Calculated properties

Formula	Space group	System	Method	Remark	Result
interstitial N atom at the TiN(111)/C54-TiSi₂(001) coincidence interface with Ti termination on the TiN side	-	most stable interstitial site, one solute atom per 1.38 nm², matched at 7:19 surface cells, rotated by 4.2°, TiN strained by -3.1% and -3.6%, with a the shortest axis and c the longest	DFT (r2SCAN)	not checked against measurements; an idealized interface, with no sites tried inside the TiN; may not be fully relaxed; the host has moments that may be an artifact; the interface was relaxed in a higher electronic state	segregation energy relative to an interstitial site in bulk TiSi₂ (negative = favourable) -2.36 eV
the gas-phase ion-pair formation e⁻ + Ru(NMe2)2 → Ru(NMe2)⁺ + NMe2⁻ + e⁻	-	-	B2GP-PLYP-D3(BJ)//ωB97X-D3(BJ)	not checked against measurements; a ground state's spin is unsure	thermodynamic threshold energy at 0 K 9.34 eV
the gas-phase ion-pair formation e⁻ + ReOF4 → ReOF3⁺ + F⁻ + e⁻	-	-	PBE0-D3(BJ)//ωB97X-D3(BJ)	not checked against measurements	thermodynamic threshold energy at 0 K 11.06 eV
gas-phase reaction Zr(OMe)4 + NH3 → Zr(NH2)(OMe)3 + MeOH	-	-	transition-state theory on CCSD(T)//PBE0-D3(BJ)	not checked against measurements; the saddle lies below the separated products; the barrier from the reactants' complex may be much higher	log10(k′/s⁻¹), with k′ the pseudo-first-order rate constant at 100 Pa co-reactant and 200 °C -1.6; log10(k′/s⁻¹), with k′ the pseudo-first-order rate constant at 100 Pa co-reactant and 300 °C -0.7; log10(k′/s⁻¹), with k′ the pseudo-first-order rate constant at 100 Pa co-reactant and 400 °C 0.0
2×1-reconstructed clean Ge(001)	-	reaction P (adatom) + Ge (top layer) → P (top layer) + Ge (adatom) (an adatom's exchange into the top layer), lateral cell area of 2.56 nm²	HSE06-D3(BJ)//r2SCAN+rVV10	not checked against measurements	reaction energy -0.06 eV
gaseous Ir(EtCp)(C2H4)2	-	name: (ethylcyclopentadienyl)bis(ethylene)iridium	binary-encounter-Bethe (BEB) theory on Hartree-Fock orbitals with an ωB97M-V threshold	not checked against measurements; Hartree-Fock's electronic state may differ from DFT's	total electron-impact ionization cross section at 8 eV 0.152 Å²; total electron-impact ionization cross section at 10 eV 0.831 Å²; total electron-impact ionization cross section at 12 eV 2.38 Å²; total electron-impact ionization cross section at 15 eV 5.54 Å²; total electron-impact ionization cross section at 20 eV 12.2 Å²; total electron-impact ionization cross section at 30 eV 22.3 Å²
gas-phase dissociative electron attachment e⁻ + Ga(EtCp)Me → GaMe + EtCp⁻	-	-	ωB97M-V//ωB97X-D3(BJ)	not checked against measurements	thermodynamic threshold energy at 0 K -0.54 eV
SiMe3Cl adsorbed on Mo(110), with half a layer of O in threefold hollows (2×1)	-	coverage 0.89 × 10¹⁴ cm⁻², molecular state	vdW-DF2	not checked against measurements; at best metastable, as a reacted form is lower in r2SCAN+rVV10	adsorption energy (negative if bound) -0.53 eV
amorphous ternary oxide containing indium and zinc in a mole ratio of 1 to 1	-	O atom (bonded to 3 In and 1 Zn; 2.83 Å from the defect) at an O vacancy holding one H (charge +1; as H on metal; the missing O was bonded to 4 In; nearest metals In at 2.1 Å, In at 2.1 Å, In at 2.4 Å, In at 2.5 Å and In at 3.6 Å)	LAK on r2SCAN geometries	such values missed their lab check; a learned potential made the glass	C_Q(¹⁷O) 1.72 MHz
interstitial O in amorphous In-Zn oxide (In:Zn = 5:1)	-	at a site where it rests at charge 0 as a peroxide ion, with O bonded to In at 2.12 Å, In at 2.19 Å, and O bonded to In at 2.18 Å, In at 2.42 Å	HSE06 (relaxed in HSE06)	a learned potential made the glass; not checked against measurements, and a related check on crystals missed; one site in one model	Ec − ε(0/−) -0.22 eV; ε(0/−) − Ev 2.26 eV
amorphous SiO2 with 4.1 Si-CH3 per nm²	-	N atom (in a molecule with no bond to the surface; bonded to H, C and N; donating an H bond to O) of intact adsorbed 1,2,4-triazole, coverage 0.69 per nm²	PBEsol ΔSCF on r2SCAN+rVV10 geometries	not checked against measurements; one small patch, and a learned potential made the glass	core-level N 1s binding-energy shift (relative to N bonded to H, C and N in gaseous triazole) -1.99 eV
hydroxyl-terminated α-Al₂O₃(0001), 15.3 bridging OH per nm²	-	reaction O-H* + Zr(NEtMe)4 → O-Zr(NEtMe)3* + HNEtMe (first ligand exchange), lateral cell area of 1.37 nm²	r2SCAN+rVV10	-	ZPE correction to the activation barrier, relative to the adsorbed state -0.07 eV; ZPE correction to the transition state energy, referenced to the separated reactants -0.05 eV; zero-point correction to E_ads before reaction 0.03 eV
trivalent Si center back-bonded to two Si atoms and one O atom near the interface of Si(001)/SiO₂/HfO₂	-	0.5 Å into the Si from interface 4, the lower (001) face of Si against SiO2, total charge 0, reaction: Si-H + H2O → Si-OH + H2	DFT (r2SCAN)	one path at one site in one model; the products have a lower arrangement; not checked against measurements	FS energy vs. lone neutral passivated center and H₂O(g) -0.36 eV
W	Im-3m	in compression along [110], other stresses relaxed	RPBE	-	compressive true stress σ_true at 11.1% compressive strain 35.5 GPa; compressive true stress σ_true at 12% compressive strain 35.2 GPa; compressive true stress σ_true at 12.5% compressive strain 34.2 GPa; compressive true stress σ_true at 13% compressive strain 32.2 GPa; compressive true stress σ_true at 14% compressive strain 24.6 GPa
Nb₆Sn₆Y	P6/mmm, no. 191	r2SCAN lattice parameters and atomic positions	r2SCAN + spin-orbit coupling	-	ρλ along the a axis at constant λ 46.0 ×10⁻¹⁶ Ω m²; ρλ along the c axis at constant λ 68.4 ×10⁻¹⁶ Ω m²; resistivity times electron mean free path (same λ for all states, from the directional mean of the conductivity) 51.6 ×10⁻¹⁶ Ω m²
silicon-I	-	substitutional S dopant neighboring a substitutional Sn dopant, N↑ − N↓ equivalent to 0 μB at q = +2 and 1 μB at q = +1	DFT (r2SCAN)	this method missed its lab check	ε(2+/+) − Ev 0.29 eV; Ec − ε(2+/+) 0.48 eV
HfHN on the Hf/N-terminated (100) surface of HfN	-	-	r2SCAN+rVV10//rev-vdW-DF2	the same calculation in rev-vdW-DF2 missed its lab check; the program warned about an electronic state	formation energy E_f with respect to solid hafnium and gaseous NH₃ and H₂ -0.70 eV
H interstitial in amorphous In-Ga-O (In:Ga = 1:1)	-	180-atom supercell, sample 5	HISS + transition-state theory with r2SCAN prefactors	a learned potential made the glass; the activation energy is too high, to judge by measurements; the highest saddle's energy is only estimated	log₁₀ Dq (cm² s⁻¹), q = +1, at 100 °C -20.9; log₁₀ Dq (cm² s⁻¹), q = +1, at 200 °C -16.6; log₁₀ Dq (cm² s⁻¹), q = +1, at 300 °C -13.8; log₁₀ Dq (cm² s⁻¹), q = +1, at 400 °C -11.8
a-InGaZnO (In:Ga:Zn = 1:1:4)	-	Zn atom (bonded to 4 O; 2.86 Å from the defect) at an O vacancy holding one H (charge -1; as H on metal; the missing O was bonded to 4 Zn; nearest metals Zn at 1.5 Å, Zn at 1.7 Å, In at 2.1 Å, Zn at 2.7 Å and Zn at 3.3 Å)	DFT (r2SCAN)	such values missed their lab check; a learned potential made the glass; it may ionize in a larger cell; metals trap two of the electrons, and in HSE06 such forms are almost never as stable as charge +1; the sign means little, as η is near 1	electric quadrupole interaction constant C_Q(⁶⁷Zn) 23.8 MHz; ηQ 0.93
gaseous InHCl	-	name: chlorohydridoindium	ωB97M-V//ωB97X-D3(BJ)	-	positive-ion energy change on relaxing from the neutral's geometry -1.13 eV; energy of the optimised anion relative to the vertically formed anion -0.47 eV
interstitial F in amorphous InGaZnO4 of low density (5.53 g/cm³)	-	mean over 4 sites with 1 In + 1 Ga around the defect's anion, Fermi level at the conduction band minimum, against ½F2	hybrid DFT (HSE06)	a learned potential made the glass; not checked against measurements	E_f (q = -1) -3.25 eV
gas-phase electron–IrOBr₄ collision process yielding the IrBr₄⁺ fragment ion, a neutral O atom and 2 free electrons	-	-	B2GP-PLYP-D3(BJ)//ωB97X-D3(BJ)	not checked against measurements	thermodynamic threshold energy at 0 K 11.73 eV
β-Ga₂O₃:Cl (C2/m) with [Cl] = 1.6×10²¹ cm⁻³ (2.78% of the O sites)	-	ordered neutral dopants, 3 Ga neighbors (1 tetrahedral), undoped-host lattice (r2SCAN), site sym. m, w/o SOC	TASK on r2SCAN geometries	not checked against measurements	rigid-band Fermi level above the CBM of the pristine host at the same electron density 1.279 eV; DOS at the Fermi level in the rigid-band approximation (undoped host, same electron density) 2.4e+21 per eV per cm³
the reaction BO* → B* + O* on Si-terminated C54-TiSi2(111)	-	-	r2SCAN+rVV10//rev-vdW-DF2	not checked against measurements; the surface itself rearranges	reaction energy with each species adsorbed separately -0.44 eV